Computed values

r2SCAN+rVV10 predicts that 1,3-butadiene adsorbed on bare Cu(111) (intact molecule, surface coverage 1.14 nm^-2) has a closest bonding distance of adsorbate C to surface Cu of 2.16 angstrom and a maximum adsorption-induced C–C bond length change of 0.059 angstrom.